Calculations on the bound Cl–vacancy pair, with the vacancy on the Au site, in AuAl₂ (space group Fm3̄m, cubic) with r2SCAN+rVV10 on rescaled r2SCAN geometries (remark: not checked against measurements; it has a very soft mode at the vacancy, so its vibrations are rough) yield a log10 of the vacancies per host atom needed to trap half of the Cl (100 °C) of -39.8, a log10 of the vacancies per host atom needed to trap half of the Cl (400 °C) of -22.5 and a log10 of the vacancies per host atom needed to trap half of the Cl (800 °C) of -14.4.
With PBEsol on rescaled r2SCAN geometries, we obtain for a freestanding (111) thin film (t = 0.66 nm) of Rh (space group Fm3̄m, cubic) (slab of 3 atomic layers, ordered H adlayer (8 atoms/nm²) on the top surface) (remark: functionals differ widely on its moments) a density of states at the Fermi level (per atom of the conductor) of 1.64 states/(eV atom).
Calculations on the reaction Co(tmeda)* → Co* + tmeda* on Si-terminated CoSi2(111) precovered with 2.7 Co per nm² (1.12 nm² cell, tmeda: tetramethylethylenediamine) with harmonic transition-state theory on rev-vdW-DF2 (remark: this method missed its lab check on clean surfaces' barriers; the barrier may be far too high, as the path may not begin at the reactant's lowest pose) yield a log10 of the forward rate constant in s⁻¹ (200 °C) of 0.6, a log10 of the forward rate constant in s⁻¹ (300 °C) of 2.9, a log10 of the forward rate constant in s⁻¹ (400 °C) of 4.5 and a log10 of the backward rate constant in s⁻¹ (300 °C, per site at unit coverages) of 3.2.
With ωB97M-V/C-PCM//B3LYP-D4, we obtain for the reaction in which H₂O₂ oxidises the Ge–Ge bond of the germanium model fragment GeH₂F-GeH₃ in an aqueous medium (extra explicit H2O: 3, etchant: 1 mol/L, reaction type: multistep oxidation) (remark: this method missed its lab check; the change with temperature is unreliable; ωB97M-V's barriers for Ge and SiGe are far above those from measured etch rates) a log10 of the Eyring rate per bond in s⁻¹ (80 °C, 1 mol/L of etchant) of -7.8.
Calculations on Cl⁻ production by DEA to gas-phase WCl₃Br₂ with WCl₂Br₂ as the neutral fragment with PBE0-D3(BJ)//ωB97X-D3(BJ) (remark: not checked against measurements) yield a thermochemical threshold energy at 0 K of -0.78 eV.
With transition-state theory with Eckart tunneling on PBE0-D3(BJ)//ωB97X-D3(BJ), we obtain for the gas-phase reaction Hf(CH3O)3Cp + HOSiH2OSiH2OH → Hf(OSiH2OSiH2OH)(CH3O)3 + CpH (path: direct proton transfer from the second OH; second reactant: a molecular model of a pair of neighbouring silanols; surface modeled: silica) (remark: not checked against measurements) a log10 of the rate constant in cm³ molecule⁻¹ s⁻¹ (100 °C, high-pressure limit) of -17.4, a log10 of the rate constant in cm³ molecule⁻¹ s⁻¹ (200 °C, high-pressure limit) of -17.5, a log10 of the rate constant in cm³ molecule⁻¹ s⁻¹ (300 °C, high-pressure limit) of -17.5 and a log10 of the rate constant in cm³ molecule⁻¹ s⁻¹ (400 °C, high-pressure limit) of -17.5.
Calculations on an O atom (bonded to 3 In and 1 Zn; 3.80 Å from the defect) at interstitial H (charge +1; as a hydroxyl; nearest metals In at 2.3 Å, Zn at 2.5 Å, In at 2.6 Å, In at 2.6 Å and In at 2.9 Å) in amorphous In-Zn oxide (In:Zn = 1:1) with HSE06 on r2SCAN geometries (remark: such values missed their lab check; a learned potential made the glass) yield a quadrupole coupling C_Q of ¹⁷O of 2.62 MHz.
Calculations on H in an interstitial site at the Al₃Sc(111)–Ti(0001) coincidence boundary (one solute per 0.87 nm² of interface, lattice-matched at 1:4 surface cells with a 0° twist, mismatch strain of -1.6% and -1.6% taken up by Ti) with RPBE (remark: the same calculation in r2SCAN missed its lab check; an idealized interface, with no sites tried inside the Ti; the conductor would break within itself first) yield a Rice-Wang change in the work of separation per solute atom (negative if embrittling) (solute on the Al3Sc fracture surface) of 0.21 eV.
With HSE06 (partly with r2SCAN force constants) + T-matrix and Boltzmann transport, we obtain for a Se-for-C substitution (Se_C) in 4H-SiC (space group P6₃mc, hexagonal) (4H, hexagonal carbon site, +2 charge state, electron-phonon scattering neglected, isotropic average) (remark: the same calculation in r2SCAN missed its lab check on dopants that give free carriers; the defect's scattering is probably a little low) a lattice thermal conductivity at 300 K (1e17 defects/cm³) of 468 W/(m K), a lattice thermal conductivity at 300 K (1e18 defects/cm³) of 444 W/(m K), a lattice thermal conductivity at 300 K (1e19 defects/cm³) of 347 W/(m K) and a lattice thermal conductivity at 300 K (1e20 defects/cm³) of 185 W/(m K).
Calculations on one Ti atom on free-standing pristine monolayer InSe (where it lands) with r2SCAN+rVV10 (remark: this method missed its lab check) yield a distance from the sheet's mid-plane of 4.21 Å.
Calculations on anatase TiO₂:Sc,Ta (1 Sc and 1 Ta at Ti sites, 16-formula-unit cell) (zero-stress geometry, most favorable configuration found, SG Pmm2) with r2SCAN+rVV10 (remark: not checked against measurements) yield a largest displacement of O from its ideal site of 0.15 Å.
With HSE06 ΔSCF on r2SCAN geometries, we obtain for an In atom (with a share of the trapped electrons; neighbours O at 2.07, 2.17, 2.26 and 2.37 Å; nearest metal Ga at 2.65 Å; 1.45 Å from the defect) at an O vacancy (charge 0; the missing O was bonded to 1 In and 3 Ga; nearest metals In at 1.5 Å, Ga at 1.6 Å, Ga at 2.7 Å, Ga at 2.7 Å and Ga at 3.1 Å) in amorphous In-Ga oxide (In:Ga = 1:1) (remark: not checked against measurements; a learned potential made the glass; includes a lasting rearrangement of the glass) a core-level In 3d binding-energy shift (relative to its element's mean in the defect-free film) of -0.47 eV.
Calculations on WGe₂ (space group Pnma, orthorhombic) (r²SCAN geometry, b < a < c setting) with r2SCAN+SOC yield a ballistic conductance per area (across the (111) plane) of 0.0962 ×10¹⁵ S/m².
With optB88-vdW//r2SCAN+rVV10, we obtain for butanethiol adsorbed on bare Pt(111) surface (1.07 nm² of surface per supercell) (remark: not checked against measurements; its electronic state is in doubt) a molecular adsorption energy (negative if bound) of -1.73 eV.
Calculations on the reaction Al(SCH3)* + 2 F* → AlF2(SCH3)(g) at the added Al atom (originally bonded to 5 F) on α-AlF3(01-12) with one added AlF3 unit (1.92 nm² cell) with r2SCAN+rVV10 (remark: not checked against measurements) yield a desorption energy of the etch product of 3.60 eV.
Calculations on the reaction AlH2* + F* + SiH4(g) → AlH3* + SiH3F(g) at a top Al atom (originally bonded to 2 O and 2 F) on a-Al₂O₃ with an areal fluorine density of 7.2×10¹⁴ cm⁻² (periodic surface cell, 1.11 nm² in area) with rev-vdW-DF2//r2SCAN+rVV10 (remark: not checked against measurements; a state may be metastable; one patch of a glass that a learned potential made; the surface is metastable, as it has a lower form) yield a reaction energy of the ligand's uptake of 1.30 eV.
Calculations on the etch step (*O)3HfF + HCl(g) → (*O)2HfClF···*OH (HCl adding across the Hf-O back bond; Hf in place of the reacting Si atom) on α-cristobalite SiO2(101) with 4.9 single silanols per nm² (1.63 nm² cell) with rev-vdW-DF2//r2SCAN+rVV10 (remark: r2SCAN+rVV10 missed its lab check on barriers; a lower adsorbed state, with the proton already passed, may exist) yield an activation barrier (from the adsorbed state) of 0.23 eV.
Calculations on the loss of one H atom from adsorbed CH₃C(C)C(C)CH₂ to the Ru(101̄5) surface, leaving CH₂C(C)C(C)CH₂* and H* with optB88-vdW//rev-vdW-DF2 (remark: not checked against measurements) yield a reaction energy (each species adsorbed separately) of -0.09 eV.
Calculations on platinum incorporated at one lattice site of the silicon plane that terminates the (112) surface of tetragonal MoSi₂ with rev-vdW-DF2 yield a height of Pt above the clean surface's top atoms of 0.06 Å, a displacement of Pt from the lattice site of 0.49 Å, a distance from Pt to the nearest Si of 2.32 Å, a distance from Pt to the nearest Mo of 2.69 Å, a Bader charge of Pt of -1.01 e and a largest displacement of a host atom of 0.34 Å.
With r2SCAN+rVV10, we obtain for a free-standing (101) slab of tetragonal (P42/nmc) HfO₂ with 5 cation layers (indexed with a = 3.6 Å, b = 3.6 Å, c = 5.2 Å, O adatoms in a peroxo configuration, 4 per 45 Å² cell on each face) (remark: not checked against measurements) an energy of the crystal that it was cut from relative to the bulk monoclinic (P21/c) phase of 127.8 meV per cation.
With ωB97X-D3(BJ), we obtain for gaseous PtMe⁺ (singlet, cation of: methylplatinum) (remark: lacks the spin-orbit correction) a Pt-C distance of 1.996 Å.
Calculations on the Cd interstitial (Cdᵢ) in Si (charge +1, spin 1/2, about Td symmetry, nucleus: Si with 4 Si at 2.34 to 2.35 Å, 4.88 Å from the atom with the most spin, mean of 4 alike) with r2SCAN on HSE06 geometries (remark: this charge is never the stable one; probably depends on the cell's size) yield a net spin on the atom (in its Voronoi cell) of 0.042 electrons.
Calculations on off-center substitutional Cl at the V site in VSi₂ (space group P6₂22, hexagonal) with RPBE (remark: not checked against measurements) yield a formation energy relative to that of Cl's most stable site (extreme V-rich limit, where a native defect costs no energy) of 3.88 eV, a formation energy relative to that of Cl's most stable site (extreme Si-rich limit, where a native defect costs no energy) of 0.00 eV and a formation energy relative to that of Cl's most stable site (chemical potentials midway between their two extremes) of 1.45 eV.
Calculations on P atom adsorbed on the Al/Rh-terminated (110) surface of RhAl with rev-vdW-DF2 yield a shortest bond from adsorbate P to surface Al of 2.32 Å and a shortest bond from adsorbate P to surface Rh of 2.60 Å.